Computed values

DFT (PBEsol) run on orthorhombic KNaTaNbO6 (space group #47) finished: computed energy band gap = 1.82 eV
DFT (PBE) run on tetragonal Rb2Hf2O5 (space group #123) finished: lattice parameter along the a axis = 4.063 Å, c lattice constant = 9.144 Å
r2SCAN+D3(BJ) run on rhombohedral HfZrTiS6 (space group #146), freestanding sheet, 1 monolayer finished: directionally averaged hole effective mass (harmonic mean) = 0.241 mₑ
DFT (PBE) run on Ge3Si3N8 (space group P-6), neutral N vacancy (next to 3 Si), 28-atom cell finished: mean outward relaxation of the nearest neighbours around the defect = -0.070 Å, largest atomic shift in the host crystal = 0.074 Å